First-principles data

Pt2CuAl3 in P4/mmm by DFT (PBEsol) -> density of states within about 0.4 eV of the Fermi level 0.289 states/eV per atom, highest zone-centre vibration of the computed cell 341.5 cm⁻¹
TaTiSi2P2 in P4mm by r2SCAN meta-GGA -> volume 15 Å³ per atom
MgScZn4 in Pmmm by HSE06 hybrid DFT -> bulk modulus 68 GPa
V2MoFe in Fm-3m by MACE-MPA-0 (machine-learned potential) -> energy of formation -0.1 eV per atom
AgSc3As2Se2 in P-4m2 by SevenNet-l3i5 (machine-learned potential) -> energy of formation -0.9 eV per atom
LaAuSe2 in Pnnm, -1.5% biaxial strain in the (010) plane by HSE06 hybrid DFT -> longest distance from La to its first shell of neighbours 3.055 Å, strain normal to the (010) plane 1.927 %
Pd5Cd in P4/mmm by DFT (PBEsol) -> density of states within about 0.2 eV of the Fermi level 1.459 states/eV per atom, shear modulus (Hill average) 45.15 GPa, Young's modulus (Hill average) 124.9 GPa, elastic constant C11 241.8 GPa, elastic constant C12 116.3 GPa, elastic constant C13 171.8 GPa
Pb4S3Se in P4/mmm by r2SCAN meta-GGA -> computed smallest direct gap 0.583 eV
tungsten thiotetrachloride in P-1, at 1.5 GPa by r2SCAN+D3(BJ) -> lowest optical phonon at the zone centre (negative if imaginary) 54.64 cm⁻¹
AgSbO2 in Pnma by r2SCAN meta-GGA (remark: without LO-TO splitting) -> top optical phonon 580 cm⁻¹
Pd2GaSi in P4/mmm by DFT-LDA (remark: doubtful: it includes the strain energy of another functional's geometry) -> energy of formation -0.5 eV per atom
Sn5S3Se2 in C2/m by DFT (PBEsol) (remark: without LO-TO splitting) -> top optical phonon 196 cm⁻¹